Formula	Space group	Case	Method	Remark	Result
Cs2YScTe4	P-3m1, #164	-	HSE	-	bulk modulus K 29 GPa
Na2Cr2O7	C2/m	-	r²SCAN	-	computed lowest direct band-gap energy E_dir 2.584 eV
CoFe2Ni5	Cmmm	-	r²SCAN	-	electronic density of states near the Fermi level (within about 0.2 eV) 0.503 states/eV per atom; spin polarization near EF -51.15 %; largest atomic spin magnetic moment 3.196 μ_B
Na2ScCrSe4	P2/m	spins parallel	v2-sregTM	-	largest atomic spin magnetic moment 2.946 μ_B
K3BrI2	Imm2, #44	-	PET-OMAD-S (machine-learned potential)	-	average volume per atom 55.9 A^3/atom
Zr3Se5Te	R3, #146	-4.5% biaxial strain in the (0001) plane	SCAN	-	electronic density of states near the Fermi level (within about 0.2 eV) 0.120 states/eV per atom
Na2YSbTe4	P2/m	-	r²SCAN	-	average volume per atom 31.8 A^3/atom
fcc argon	-	-	HSE06+D3	doubtful	directional harmonic mean hole mass ⟨1/mh*⟩⁻¹ 3.353 m₀